Computed values

YRh3B2 (space group P6/mmm) / HSE12s / DOS within ~0.4 eV of EF: 0.316 states/eV per atom
TaCr3Al2C2 (space group P3m1), neutral O interstitial, cell size N_atoms = 32 / HISS (remark: doubtful: the average over energy may be far from the value at the Fermi level itself, and can even change the other way) / DOS within ~0.4 eV of EF: 0.272 states/eV per atom
Y3Ru3Ga8 (space group C2/m), Pt replacing Ru (4-fold site), 1 out of 6 / r2SCAN+rVV10 / DOS within ~0.4 eV of EF: 0.460 states/eV per atom
HfZr5N5 (space group P-1), Sn replacing Zr (site 3 of 3), 1 out of 15 / r2SCAN+SOC / DOS within ~0.4 eV of EF: 0.367 states/eV per atom
AuAg12Sn3 (space group Amm2), Zn replacing Sn (site 1 of 2), 1 out of 6 / WC / DOS within ~0.4 eV of EF: 0.296 states/eV per atom
Gd3YCu2O8 (space group Amm2) / GGA-PBEsol / DOS within ~0.4 eV of EF: 0.152 states/eV per atom / spin polarization near EF: 24.11 % / maximum local spin moment: 6.843 Bohr magnetons
Hf3Zr3FeBi2 (space group P-62m), Ta replacing Zr, 11.1% Ta substitution / GGA-PBEsol / DOS within ~0.4 eV of EF: 0.816 states/eV per atom
Zr2Ir6B (space group P4/mmm), Sc substituting for Zr, 1 in 8 / GGA-PBEsol / DOS within ~0.4 eV of EF: 0.386 states/eV per atom
Ca2Ir4NiP3 (space group P-4m2) / BEEF-vdW / DOS within ~0.4 eV of EF: 0.550 states/eV per atom
ordered W0.75Mo0.25Ge0.25Si1.75 (space group Imm2), Nb replacing W (next to 1 Ge and 9 Si), 1 out of 9 / GGA-PBEsol / DOS within ~0.4 eV of EF: 0.188 states/eV per atom
Zr3FeAl3Si2 (space group P-62m), Hf replacing Zr, 16.7% Hf substitution / HSE / DOS within ~0.4 eV of EF: 0.415 states/eV per atom
PtAu2Zn (space group P4mm), Ni substituting for Zn, 1 in 8 / r2SCAN+rVV10 / DOS within ~0.4 eV of EF: 0.334 states/eV per atom